DFT results

Formula & Space group & Theory & Result \\
\hline
Ga8La3Mg3 & No. 71 & r2SCAN meta-GGA & mean Bader charge (La) 1.31 e; mean Bader charge (Mg) 1.13 e; mean Bader charge (Ga) -0.92 e \\
C22H18Br4O4 & No. 12 & r2SCAN+rVV10 & mean Bader charge (C) 0.13 e; mean Bader charge (H) 0.10 e; mean Bader charge (O) -1.19 e; mean Bader charge (Br) 0.00 e \\
C16H14N2O & No. 2 & r2SCAN+rVV10 & mean Bader charge (C) 0.16 e; mean Bader charge (H) 0.09 e; mean Bader charge (O) -1.25 e; mean Bader charge (N) -1.23 e \\
Ni6SrY12 & No. 204 & r2SCAN meta-GGA & mean Bader charge (Sr) 0.69 e; mean Bader charge (Y) 0.93 e; mean Bader charge (Ni) -1.99 e \\
Al2HfZr & No. 123 & r2SCAN meta-GGA & mean Bader charge (Hf) 0.64 e; mean Bader charge (Zr) 0.76 e; mean Bader charge (Al) -0.70 e \\
CsCl-type LaZn & - & r2SCAN meta-GGA & mean Bader charge (La) 1.11 e; mean Bader charge (Zn) -1.11 e \\
Mo6Nb5Ta & No. 71 & r2SCAN meta-GGA & mean Bader charge (Ta) 0.49 e; mean Bader charge (Nb) 0.59 e; mean Bader charge (Mo) -0.57 e \\
Al2BFe2La & No. 123 & r2SCAN meta-GGA & mean Bader charge (La) 1.31 e; mean Bader charge (Fe) -0.90 e; mean Bader charge (Al) 0.64 e; mean Bader charge (B) -0.78 e \\
AgCa2Ga & No. 38 & r2SCAN meta-GGA & mean Bader charge (Ca) 1.33 e; mean Bader charge (Ag) -1.37 e; mean Bader charge (Ga) -1.30 e \\
C13H15BrF4N2 & No. 9 & r2SCAN+rVV10 & mean Bader charge (C) 0.34 e; mean Bader charge (H) 0.07 e; mean Bader charge (N) -1.02 e; mean Bader charge (Br) -0.75 e; mean Bader charge (F) -0.68 e \\
SbSeBr & Pnma & r2SCAN+rVV10 & mean Bader charge (Sb) 1.14 e; mean Bader charge (Se) -0.59 e; mean Bader charge (Br) -0.55 e \\
C30H18N4 & No. 2 & r2SCAN+rVV10 & mean Bader charge (C) 0.13 e; mean Bader charge (H) 0.06 e; mean Bader charge (N) -1.23 e \\